Crystal, Space group, Theory, Modulus of rigidity [GPa], Young's modulus E [GPa]
CoNbO4, "C2/m, No. 12", r2SCAN, 81, 212